Calculated properties

formula  space group  case  functional  remark  result
gas-phase ion-pair formation e⁻ + La(vinyl)Cl2 → LaCl2⁺ + C2H3⁻ + e⁻  -  -  B2GP-PLYP-D3(BJ)//ωB97X-D3(BJ)  not checked against measurements  thermochemical threshold Eth(0 K) 8.76 eV
amorphous TiO2 surface with an OH density of 4.1 nm⁻²  -  reaction O-[C6H11]* + MoCl5 → O-MoCl4* + [C6H11]Cl at a full inhibitor layer of 3-hexyne (bound by hexyne + H* → C6H11*; 2.7 per nm²), 1.46 nm² cell  optB88-vdW//r²SCAN+rVV10  not checked against measurements; one patch of a glass that a learned potential made; the separated products may be too high  overall reaction energy, separated reactants to separated products -0.61 eV
a-GaZnO (Ga:Zn = 5:1)  -  O atom (bonded to 3 Ga and 1 Zn at 1.90 to 2.03 Å), defect-free, quenched sample 1  r²SCAN with semicore states  such values missed their lab check; a learned potential made the glass  nuclear quadrupole coupling constant C_Q of ¹⁷O -1.67 MHz
free-standing rock-salt (Fm-3m) MgO(100) slab with 8 cation layers  -  2×2 cell, with 2 HCl taken up on each face per 35 Å² cell  r²SCAN+rVV10  not checked against measurements; sensitive to the arrangement of H; the k-mesh can miss a band edge  ionization energy of the surface with the higher vacuum level 8.71 eV; E_vac − E_VBM at the surface with the lower E_vac 7.07 eV; electron affinity of the surface with the higher vacuum level 4.41 eV; EA (lower-vacuum-level face) 2.77 eV; computed band-gap energy (counting any surface states) 4.30 eV
gas-phase DI channel e⁻ + SiHFCl2 → 2e⁻ + SiHCl2⁺ + F  -  -  r²SCAN-D4//ωB97X-D3(BJ)  not checked against measurements  thermochemical threshold Eth(0 K) 14.40 eV
AlH3(N(CH3)3) adsorbed on Al-terminated RuAl(100)  -  -  rev-vdW-DF2  -  shortest Al_ads–Al_surf distance 2.60 Å; shortest Al–Ru bond length between adsorbate and surface 2.62 Å; shortest H–Al bond length between adsorbate and surface 1.76 Å; adsorbate Al–N bond length 2.13 Å; length of the longest C-N bond within the adsorbed species 1.49 Å; length of the longest Al-H bond within the adsorbed species 1.81 Å
N-MoOF3* on amorphous Si3N4 (4.3 NH2 nm⁻², 4.3 NH nm⁻²) formed from MoOF4 and N-H* by HF elimination  -  reaction MoOF3* + H2 → MoHOF2* + HF, 1.16 nm² cell  r²SCAN+rVV10  not checked against measurements; its edge-sharing tetrahedra may be unusually reactive; one patch of a glass that a learned potential made; the slab has a lower form  energy change of reaction from isolated reactants to adsorbed products 0.71 eV; overall reaction energy, separated reactants to separated products 1.26 eV; desorption energy of the gaseous by-product 0.55 eV
bare C54-TiSi2(001)  -  surface Ti atom (bonded to 8 Si, and to N of the adsorbate; level with the adsorbate-free surface's top heavy atom) beside intact adsorbed NF3, coverage 0.64 per nm²  r²SCAN on r²SCAN+rVV10 geometries  the thin slab distorts; the surface is metastable, as it has a lower form; at best metastable, as a reacted form is lower  ground-state Bader charge of Ti 1.24 e; Bader charge of Ti with the core hole (hole charge included) 0.84 e
the reaction Mo(N(CH3)2)4(g) + 3 BH3(g) → Mo(s) + 3 BH2N(CH3)2(g) + HN(CH3)2(g) + H2(g)  -  -  ωB97M(2) with measured sublimation enthalpies  the same calculation in ωB97M-V missed its lab check  heat of reaction at 298 K (ΔH) -6.91 eV
interstitial O2 molecule in amorphous In-Ga-Zn oxide (In:Ga:Zn = 3:1:1)  -  charge -2, as a peroxide ion, with O bonded to In at 2.24 Å, In at 2.31 Å, and O bonded to Ga at 2.03 Å, In at 2.14 Å, In at 2.40 Å  DFT (r2SCAN)  a learned potential made the glass  O–O bond length 1.488 Å; wavenumber of the highest harmonic normal mode of the defect in a frozen host 882 cm⁻¹; ⟨q_Bader⟩ of those O atoms -0.71 e
adsorbed PH on Al/Ir-terminated IrAl(110)  -  -  RPBE//rev-vdW-DF2  the same calculation in rev-vdW-DF2 missed its lab check  formation energy relative to PH3(g) and H2(g) -1.05 eV
Cu2O  Pn-3m  interstitial Na  hybrid DFT (HSE06)  a lower state may be missing; the carriers may be the host's own; this method missed its lab check on levels  zero-phonon line for hole capture in charge state 0 1.72 eV; relaxation energy for hole capture in charge state 0 0.61 eV; mean phonon energy of the q → q + 1 hole-capture transition with q = 0 27 meV; classical barrier for nonradiative hole capture in charge state 0 0.49 eV; luminescence peak if a centre of charge 0 captures a hole radiatively 1.10 eV; emission bandwidth at 300 K for hole capture by a center of charge 0 0.44 eV
NH3 adsorbed on the clean β-Mo2N(001) surface  -  coverage 0.69 per nm², intact  vdW-DF2  the surface is metastable, as it has a lower form  shortest bond from adsorbate N to surface Mo 2.34 Å
underdense amorphous InGaZnO4 of density 5.24 g/cm³  -  O atom (bonded to 2 In and 1 Zn at 1.95 to 2.07 Å), defect-free, quenched sample 6  DFT (r2SCAN)  such values missed their lab check; a learned potential made the glass  nuclear quadrupole coupling constant C_Q of ¹⁷O 4.28 MHz; EFG asymmetry parameter η 0.68
formation of [Zn(CHO2)(H2O)5]⁺ from [Zn(H2O)6]²⁺ and CHO2⁻ with release of H2O in aqueous solution  -  ligand, in any protonation state: formate  ωB97M-V/SMD//B3LYP-D4 with 12 explicit outer waters plus a DLPNO-CCSD(T) correction found without them  the same calculation in ωB97M-V/SMD missed its lab check; the method's mean absolute error on like measurements is 2.3 log units  decadic logarithm of the complexation constant at 25 °C 3.4
gas-phase reaction Al(dmap)Cl2 → Al(CH3)Cl2 + CH3N(CH3)CH2CHO  -  dmap: 1-dimethylamino-2-propoxide  r²SCAN-D4//PBE0-D3(BJ)  not checked against measurements  enthalpy of reaction at 298 K 299.7 kJ/mol
Si substituting for Mo at the coincidence interface of tetragonal MoSi2(110) with Ti(0001)  -  one antisite atom per 0.71 nm², matched at 4:9 surface cells, rotated by 0.1°, Ti strained by 2.8% and 2.5%  RPBE  the same calculation in r2SCAN missed its lab check; an idealized interface, with no sites tried inside the Ti; a lower, rearranged form isn't counted; the conductor would break within itself first  Rice–Wang work-of-separation change per antisite atom with the antisite on the Ti fracture surface, negative if embrittling 0.18 eV
silicon-doped Hf0.5Zr0.5O2, monoclinic P21/c polymorph, 6.25% cation-site doping  -  clamped to the polar phase's (001) plane at +1% biaxial strain, in its own lowest orientation, one quasi-random Hf15Zr15Si2O64 cell  r²SCAN+rVV10  -  mean Born charge of silicon 4.09 e; mean Born charge of hafnium 5.15 e; mean Born charge of zirconium 5.23 e; mean Born charge of oxygen -2.56 e
the gas-phase dissociative ionization e⁻ + BMe2(OH) → BMe2 + OH⁺ + 2 e⁻  -  -  B2GP-PLYP-D3(BJ)//ωB97X-D3(BJ)  not checked against measurements  thermochemical threshold Eth(0 K) 19.26 eV
CHCHCHCHCHCH2CHC on Al-terminated θ-CuAl2(001)  -  -  RPBE//rev-vdW-DF2  the same calculation in rev-vdW-DF2 missed its lab check  formation energy relative to CH4(g) and H2(g) 10.46 eV
hydroxylated α-Al2O3(0001) with 15.3 × 10¹⁴ bridging OH cm⁻², after replacing 15.3 × 10¹⁴ OH cm⁻² by Cl  -  1.37 nm² cell  r²SCAN+rVV10  a rebuilt layer, which a real surface needn't reach  energy of the slab's highest occupied electronic state, with the vacuum level at zero -7.68 eV; conduction band minimum of the slab relative to vacuum -2.68 eV
conversion of Al(iPr2AMD)I2* to AlI2* and iPr2AMD* on CoAl(110) with both Al and Co in the terminating layer  -  iPr-amd: N,N'-diisopropylacetamidinate  RPBE//rev-vdW-DF2  an adsorbate has partly split; only an estimate, as no saddle converged; further bonds break past the saddle  transition-state energy relative to the adsorbed reactant 3.96 eV
an isolated pair of neutral Co and Cs atoms  -  lowest electronic state found, the interaction energy over the bare nuclei's repulsion  scalar-relativistic r²SCAN  not checked against measurements; r2SCAN's free Co atom has a configuration that isn't the lowest in CCSD(T)  screening function φ(1.6 Å) 0.000656; screening function φ(1.8 Å) 0.000258; screening function φ(2 Å) 5.5e-05; screening function φ(2.2 Å) -3.27e-05; screening function φ(2.4 Å) -9.39e-05
an O vacancy near the interface of amorphous Al2O3 on amorphous SiO2  -  0.5 Å into the amorphous SiO2 from interface 1, total charge +1, reaction: H in the O vacancy → the vacancy + H on a nearby anion  DFT (r2SCAN)  one path at one site in one model; the products have a lower arrangement; not checked against measurements  EFS − EIS 1.52 eV